Calculated properties

According to PBEsol, Ca₂La₄Ge₂ON (space group I4/mmm, #139) has an elastic constant C33 of 128.2 GPa, an elastic constant C44 of 42.73 GPa, a Poisson's ratio (Hill average) of 0.258, a longitudinal speed of sound in a polycrystal of 4.730 km/s, a transverse speed of sound in a polycrystal of 2.702 km/s and an elastic Debye temperature of 314.1 K.

At the PBEsol level, ZrMoNbN3 (space group P3m1) shows an elastic constant C33 of 424.9 GPa, an elastic constant C44 of 197.9 GPa, a Poisson's ratio (Hill average) of 0.334, a longitudinal speed of sound in a polycrystal of 7.537 km/s, a transverse speed of sound in a polycrystal of 3.767 km/s and an elastic Debye temperature of 571.4 K.

At the PBEsol level, Zr3Ti3CuSe2 (space group P-62m) shows an elastic constant C33 of 213.1 GPa, an elastic constant C44 of 89.59 GPa, a Poisson's ratio (Hill average) of 0.273, a longitudinal speed of sound in a polycrystal of 5.918 km/s, a transverse speed of sound in a polycrystal of 3.308 km/s and an elastic Debye temperature of 426.3 K.

According to PBEsol, K₄SeTe (space group R3̄m, #166) has an elastic constant C33 of 25.67 GPa, an elastic constant C44 of 8.23 GPa, a Poisson's ratio (Hill average) of 0.292, a longitudinal speed of sound in a polycrystal of 3.227 km/s, a transverse speed of sound in a polycrystal of 1.749 km/s and an elastic Debye temperature of 169.2 K.

According to HSE06, SrAl2PtPb (space group I4mm) has an elastic constant C33 of 106.9 GPa, an elastic constant C44 of 35.15 GPa, a Poisson's ratio (Hill average) of 0.290, a longitudinal speed of sound in a polycrystal of 3.844 km/s, a transverse speed of sound in a polycrystal of 2.091 km/s and an elastic Debye temperature of 244.8 K.

At the HISS level, SrFeCoSi2 (space group I-4m2) shows an elastic constant C33 of 86.10 GPa, an elastic constant C44 of 63.63 GPa, a Poisson's ratio (Hill average) of 0.140, a longitudinal speed of sound in a polycrystal of 5.954 km/s, a transverse speed of sound in a polycrystal of 3.853 km/s and an elastic Debye temperature of 492.8 K.

At the r2SCAN level, MgAg₂Sn (space group P4/mmm, #123) shows an elastic constant C33 of 105.5 GPa, an elastic constant C44 of 22.00 GPa, a Poisson's ratio (Hill average) of 0.357, a longitudinal speed of sound in a polycrystal of 3.755 km/s, a transverse speed of sound in a polycrystal of 1.770 km/s and an elastic Debye temperature of 220.9 K.

At the PBEsol level, TaNb2C2 (space group R-3m) shows an elastic constant C33 of 457.4 GPa, an elastic constant C44 of 122.6 GPa, a Drude plasma energy (mean over directions) of 4.920 eV, a Drude plasma energy (in the basal plane) of 4.466 eV, a Drude plasma energy (along c) of 5.721 eV and a resistivity times mean free path, ρλ (mean over directions) of 12.74 10⁻¹⁶ Ω m².

According to PBEsol, LiSc₂AuO₂Te₂ (space group P4̄m2, #115) has an elastic constant C33 of 123.1 GPa, an elastic constant C44 of 20.26 GPa, a Poisson's ratio (Hill average) of 0.324, a longitudinal speed of sound in a polycrystal of 4.229 km/s, a transverse speed of sound in a polycrystal of 2.159 km/s and an elastic Debye temperature of 278.0 K.

At the PBEsol level, BaRh₂Cu₃ (space group P6/mmm, #191) shows an elastic constant C33 of 236.1 GPa, an elastic constant C44 of 55.15 GPa, a Poisson's ratio (Hill average) of 0.337, a longitudinal speed of sound in a polycrystal of 4.364 km/s, a transverse speed of sound in a polycrystal of 2.165 km/s and an elastic Debye temperature of 286.2 K.

According to PBEsol, MgCo₂B₂ (space group I4/mmm, #139) has an elastic constant C33 of 324.3 GPa, an elastic constant C44 of 113.6 GPa, a Drude plasma energy (mean over directions) of 3.168 eV, a Drude plasma energy (in the basal plane) of 3.531 eV, a Drude plasma energy (along c) of 2.272 eV and a resistivity times mean free path, ρλ (mean over directions) of 20.28 10⁻¹⁶ Ω m².

At the r2SCAN level, Ir3Se8 (space group R-3) shows an elastic constant C33 of 150.4 GPa, an elastic constant C44 of 81.25 GPa, a Poisson's ratio (Hill average) of 0.231, a longitudinal speed of sound in a polycrystal of 4.442 km/s, a transverse speed of sound in a polycrystal of 2.626 km/s and an elastic Debye temperature of 319.9 K.